Computed values

| Formula | Method | Remark | Result |
|---|---|---|---|
| melt-quenched amorphous niobium silicon titanium oxide (Nb0.55Si0.29Ti0.16O2.275) | r2SCAN with HSE06's shift | a learned potential made the glass | calculated Tauc gap 4.27 eV; refractive index at 633 nm 1.981 |
| amorphous La47Ti38Nb15 oxide | r2SCAN meta-GGA | a learned potential made the glass | static dielectric constant 23.2 |
| amorphous Zr71Ta29 oxide | r2SCAN with HSE06's shift | a learned potential made the glass | calculated Tauc gap 4.87 eV; refractive index at 633 nm 2.149 |
| amorphous Sb55Te45 | r2SCAN+rVV10 | a learned potential made the glass | density 6.010 g/cm³; Young's modulus 25.6 GPa; mean coordination 2.78; mean bond length 2.914 Å; formation energy 0.0382 eV/atom |
| amorphous Hf41Zr32Al27 oxide | r2SCAN+rVV10 | a learned potential made the glass | density 6.784 g/cm³; Young's modulus 149 GPa; mean coordination of the cations 6.00; mean bond length 2.052 Å; formation energy -3.57 eV/atom |
| melt-quenched amorphous aluminum silicon boron oxide (Al0.71Si0.18B0.11O1.59) | r2SCAN with HSE06's shift | a learned potential made the glass | calculated Tauc gap 5.99 eV; refractive index at 633 nm 1.608 |
| amorphous As38Ge24Te38 | r2SCAN meta-GGA | a learned potential made the glass | static dielectric constant 21.4 |
| melt-quenched amorphous Nb-Zr-Te-O (cation ratio Nb:Zr:Te = 11:10:79) | r2SCAN with HSE06's shift | a learned potential made the glass | calculated Tauc gap 3.62 eV; refractive index at 633 nm 2.197 |
| amorphous Al55Si45 oxynitride with 29% N | r2SCAN with HSE06's shift | a learned potential made the glass | calculated Tauc gap 5.28 eV; refractive index at 633 nm 1.748 |
| melt-quenched amorphous aluminum oxide | r2SCAN meta-GGA | a learned potential made the glass | static dielectric constant 8.03 |
| a-Zr-Si (31 at.% Si, balance Zr) | r2SCAN meta-GGA | a learned potential made the glass | density 5.889 g/cm³; mean coordination 12.0; mean bond length 3.071 Å; formation energy -0.514 eV/atom |
| melt-quenched amorphous Se-Ge-As (37 at.% Ge and 20 at.% As, balance Se) | r2SCAN+rVV10 | a learned potential made the glass | density 4.706 g/cm³; Young's modulus 29.2 GPa; mean coordination 2.92; mean bond length 2.447 Å; formation energy -0.0901 eV/atom |
| melt-quenched amorphous silicon aluminum magnesium oxide (Si0.56Al0.23Mg0.21O1.675) | r2SCAN with HSE06's shift | a learned potential made the glass | calculated Tauc gap 6.29 eV; refractive index at 633 nm 1.550 |
| amorphous Si56Ba23Ge21 oxide | r2SCAN+rVV10 | a learned potential made the glass | density 3.587 g/cm³; Young's modulus 56.7 GPa; mean coordination of the cations 4.83; mean bond length 2.062 Å; formation energy -2.79 eV/atom |
| melt-quenched amorphous Si-Mg-O (cation ratio Si:Mg = 79:21) | a learned potential | - | density 2.325 g/cm³; number density 69.84 atoms/nm³; mean coordination of the cations 4.115 |
| melt-quenched amorphous Te-Si (42 at.% Si, balance Te) | r2SCAN with HSE06's shift | a learned potential made the glass | refractive index at 1550 nm 3.008 |